DFT results

PBEsol predicts that VMnFeGa (space group F-43m) has a density of states within about 0.2 eV of the Fermi level of 0.695 states/eV per atom, a mean Fermi velocity of 1.938 10⁵ m/s, a spin polarisation near the Fermi level of -81.07 %, a shear modulus (Hill average) of 117.4 GPa, a Young's modulus (Hill average) of 301.9 GPa and an elastic constant C11 of 352.2 GPa.
PET-OMat-S (machine-learned potential) predicts that Nb₆FeBi₂ (space group P-62m, No. 189) has an energy of formation of 0.16 eV per atom.